Simulation summary

[PBEsol+DMFT] Mo3VSe5Te3 (Pm, monoclinic): largest lasting magnetic moment of any d shell in the paramagnetic regime = 0.380 Bohr magnetons, largest instantaneous d-shell moment m_inst = 1.873 Bohr magnetons, effective mass enhancement = 1.254